First-principles data

PET-OMat-S (machine-learned potential) gives MoBa3N3 (Cmcm, orthorhombic) an incompressibility of 45 GPa.

rev-vdW-DF2 predicts that tetragonal mercuric oxide has a shear modulus (VRH average) of 13.28 GPa, an isotropic Young's modulus in the Voigt–Reuss–Hill (VRH) scheme of 38.46 GPa and a polycrystalline Poisson's ratio ν (Hill average) of 0.448.

PET-OMat-S (machine-learned potential) predicts that Al2RhRu2Nb (P4mm, tetragonal) (remark: without LO-TO splitting) has a maximum zone-center phonon frequency (no LO-TO splitting) of 375 cm-1.

MACE-MPA-0 (machine-learned potential) predicts that Sc3MgS (Cmmm, orthorhombic) has a frequency of the lowest Γ-point optical mode (negative values denote imaginary frequencies) of 61.39 cm-1.